When trigonal TaW$_{2}$S$_{2}$Se$_{4}$ (P3m1, #156) (P = 1 GPa) is calculated with HSE06+D3(BJ), the theoretical energy band gap is 0.00 eV.
We ran HISS+SOC on orthorhombic Cr$_{3}$B$_{4}$ (Immm, #71) and found that its theoretical energy band gap is 0.00 eV. Experiment gives it a band gap of 0 eV (metallic, no gap).